Simulation summary

ordered In0.75Ga0.25N in Cm, no. 8 was studied in PET-OMat-S (machine-learned potential), where its lowest optical phonon at the zone centre (negative if imaginary) equals 88.46 cm⁻¹.